r2SCAN+rVV10 predicts that BCl3 adsorbate on a substrate-free WSe2 monolayer (molecular adsorbate, areal density 0.66 nm⁻²) has a shortest nonbonded B···Se distance between adsorbate B and surface Se of 3.37 Å and a largest Δd(B-Cl) on adsorption of 0.002 Å.
harmonic transition-state theory on rev-vdW-DF2 predicts that the surface reaction SiI(ads) → I(ads) + Si(ads) on Mo(110) (remark: this method missed its lab check on barriers; the saddle is mainly another motion than the bond's breaking) has a log10 kf(200 °C) in s⁻¹ of 10.8, a log10 kf(300 °C) in s⁻¹ of 11.0, a log10 kf(400 °C) in s⁻¹ of 11.2 and a log10(k_rev/s⁻¹) at 300 °C, per site at unit coverages of -0.2.
rev-vdW-DF2 predicts that *HCO → *CH + *O on Al3Ti(110) (Al-terminated) has a C-O bond length in the transition state (breaking bond) of 1.74 Å, a magnitude of the TS imaginary frequency with the slab atoms held fixed of 339 cm^-1, a Q_ads^TS (Bader, net) of -2.17 e and a ZPE difference between transition state and initial state of -0.03 eV.
PBEsol predicts that Hf6NiSb2 (space group P-62m) (geometry optimized at the r²SCAN level) has a mean Fermi velocity vF of 3.76 ×10⁵ m/s.
PBEsol gives polar o-ZrO2 with 6.25% of the cations replaced by Y and 1.56% of the O sites left vacant as compensation (epitaxially strained to the (001) plane of the polar phase at 0% biaxial strain, in its own lowest-energy orientation, single Zr30Y2O63 SQS) (remark: not checked against measurements) a shortest cell edge in the pseudocubic setting of 5.066 Å, an intermediate pseudocubic lattice parameter of 5.099 Å and a long-axis lattice parameter of the pseudocubic cell of 5.265 Å.
r2SCAN+rVV10 with PBEsol's Born charges and ε∞ gives SrTiO3 (perovskite, 4 f.u. cell, 1 Zr in place of Ti) ((111) film at -2% biaxial strain, space group P1, pseudocubic axes a ≤ b ≤ c, single domain at 0 K and fixed strain) (remark: this method missed its lab check; for one orientation of the dopants; the cell is polar, so this may be a frozen ferroelectric's response; omits the quantum motion that keeps real SrTiO3 non-polar) an isotropic average of the static dielectric tensor of 189, a static k value in the film thickness direction of 240, an εa(0) of 239, a static κ along the b axis of 274 and a static dielectric constant along c of 55.5.
ωB97M-V//ωB97X-D3(BJ) predicts that gaseous GeH2MeCl (name: chloro(methyl)germane) (remark: the ion is at best metastable) has a Ge 4p character of the excess-electron orbital in the relaxed anion of 46 %, a Cl 3p character of the excess-electron orbital in the relaxed anion of 20 %, a Ge 4s character of the excess-electron orbital in the relaxed anion of 16 %, a H 1s character of the excess-electron orbital in the relaxed anion of 12 % and a r.m.s. radius of the attached electron's orbital in the geometry-optimised anion of 2.1 Å.
HSE06 on r2SCAN geometries gives an O atom (bonded to 3 In; 2.89 Å from the defect) at interstitial H (charge -1; as a hydroxyl; nearest metals Zn at 2.4 Å, Ga at 2.9 Å, In at 2.9 Å, In at 2.9 Å and In at 3.0 Å) in amorphous phase of In-Ga-Zn-O with 2:1:1 cation stoichiometry (remark: such values missed their lab check; a learned potential made the glass; it may ionize in a larger cell; metals trap two of the electrons, and in HSE06 such forms are almost never as stable as charge +1) a ¹⁷O quadrupole coupling C_Q (eQV_zz/h) of 6.68 MHz.
r2SCAN+rVV10 predicts that vacancy-compensated Mg-doped Hf0.5Zr0.5O2 (monoclinic, P21/c) with 3.12% Mg on cation sites and 1.56% vacancies on O sites (epitaxially strained to the (001) plane of the polar phase at +3% biaxial strain, in its own lowest-energy orientation, single Zr16Hf15MgO63 SQS) has an effective coordination number of magnesium of 5.6, a mean bond distance of Mg to its bonded neighbours of 2.129 Å, an effective coordination number of hafnium of 6.6, a mean bond distance of Hf to its bonded neighbours of 2.129 Å, an effective coordination number of zirconium of 6.6 and a mean bond distance of Zr to its bonded neighbours of 2.141 Å.
r2SCAN+rVV10 gives the reaction SiH3Cl → SiH3* + Cl* on amorphous Al2O3 with 7.2 OH per 100 Å² of surface (surface cell area 1.11 nm²) (remark: not checked against measurements; a product has no bond to the surface, and might desorb; one patch of a glass that a learned potential made; the slab has a lower form) a reaction energy before product desorption, relative to the separated reactants, with the surface annealed of -1.07 eV.
r2SCAN+rVV10 gives one Nb atom on a free-standing 1H-MoS2 sheet with a MoS3 vacancy complex cut from the top side, three S neighbours of the missing Mo being absent (at the top of the penetration barrier) a height relative to the layer mid-plane (negative below) of -1.32 Å, a net Bader charge of Nb of 1.33 e, a Nb magnetic moment (Hirshfeld) of 0.09 Bohr magnetons, a net magnetic moment (spin) of 1 Bohr magnetons, a r_min(Nb–S) of 2.38 Å and a r_min(Nb–Mo) of 2.54 Å.
HSE06 on r2SCAN geometries predicts that tantalum interstitial at the extrinsic Frank partial in Si (space group Fd-3m) (Burgers vector 1/3⟨111⟩, line along ⟨110⟩, fault plane (111), core structure: 5/7 ring, with every atom fourfold, one defect per 15.4 Å of line) (remark: the same calculation in r2SCAN missed its lab check) has a segregation energy to the dislocation with EF at VBM + 0.19 eV, sign chosen so that positive means attraction of 1.28 eV and a segregation energy to the dislocation with EF at VBM + 0.8 eV, sign chosen so that positive means attraction of 1.57 eV.